Calculated properties

[HSE06] W₂Mo (C2/m), point defect Mn_W (next to 6 Mo and 2 W), 1/16 substitution: substitutional energy = 0.93 eV
[LDA (VWN)] Ba2CaRuO6 (Fm-3m) (remark: not the ground state): net magnetic moment μ = 0.15 μ_B/atom